{"compound": "CdZn3S2Te2", "space_group": "R3m", "method": "PET-OMAD-S+D3(BJ) (machine-learned potential)", "lowest optical phonon at the zone centre (negative if imaginary) [cm⁻¹]": 15.45}
{"compound": "HgZn4Se3Te2", "space_group": "Imm2", "method": "PET-OMat-S (machine-learned potential)", "volume [Å³/atom]": 27}
{"compound": "TiWSSe3", "space_group": "P3m1", "method": "GFN1-xTB (tight binding)", "remark": "doubtful: it relaxed to a cell whose proportions differ from the given one's by over 8%; without LO-TO splitting", "top optical phonon [cm-1]": 336}
{"compound": "La2InFeO6", "space_group": "R-3", "method": "WC+U", "remark": "not the ground state", "net moment [μB/atom]": 0.5}
{"compound": "Ca4Zr3PbO12", "space_group": "Im-3m", "method": "WC", "volume [Å³/atom]": 14}
{"compound": "Li2Zn3Al", "space_group": "R-3m", "method": "r²SCAN", "phonon-limited resistivity at 300 K [μΩ cm]": 12}
{"compound": "Bi3SbO2Se4", "space_group": "Cm", "method": "GGA-PBEsol", "hole mass (harmonic mean over directions) [m_e]": 0.611, "shear modulus (Hill average) [GPa]": 20.13, "Young's modulus (Hill average) [GPa]": 52.47, "highest zone-centre vibration of the computed cell [cm⁻¹]": 490.9, "Poisson's ratio (Hill average)": 0.304, "longitudinal speed of sound in a polycrystal [km/s]": 3.062}
{"compound": "ScTiNi4Al2", "space_group": "P4/mmm", "method": "BLYP", "density of states within about 0.2 eV of the Fermi level [states/eV per atom]": 0.707}
{"compound": "ordered Ge2.5Si0.5C", "space_group": "R3m", "method": "BLYP", "density of states within about 0.2 eV of the Fermi level [states/eV per atom]": 0.065}
{"compound": "Ba2InPO6", "space_group": "Fm-3m", "method": "GGA-PBEsol", "volume [Å³/atom]": 12}
{"compound": "Na2TiCrS4", "space_group": "P2/m", "method": "r2SCAN+SOC", "largest spin moment on one atom [μB]": 3.195, "largest orbital moment on one atom, in size [μB]": 0.019}
{"compound": "Ba2PtGa", "space_group": "R3m", "method": "WC", "density of states within about 0.2 eV of the Fermi level [states/eV per atom]": 1.045}
{"compound": "YNbGe", "space_group": "P4/nmm", "method": "HSE", "lowest optical phonon at the zone centre (negative if imaginary) [cm⁻¹]": 112.0}
{"compound": "Sr2PtAu", "space_group": "Amm2", "method": "GGA-PBEsol", "density of states within about 0.2 eV of the Fermi level [states/eV per atom]": 0.384, "mean Fermi velocity [10⁵ m/s]": 6.007}
{"compound": "Cd3Zn2STe4", "space_group": "Cm", "method": "GGA-PBEsol", "remark": "without LO-TO splitting", "top optical phonon [cm-1]": 286}
{"compound": "LaPd2In", "space_group": "R-3m", "method": "r²SCAN", "calculated band gap [eV]": 0.0}